Formula	Space group	Case	Theory	Remark	Result
NiSnSb2	R3m, #160	-	DFT-LDA	-	DOS near E_F (about ±0.2 eV) 0.614 states/eV per atom; average Fermi velocity 5.809 10⁵ m/s
Ba2HfZrP4	P4mm	+2% biaxial strain in the (001) plane, other dimensions held	DFT (PBEsol)	doubtful	DOS near E_F (about ±0.2 eV) 0.072 states/eV per atom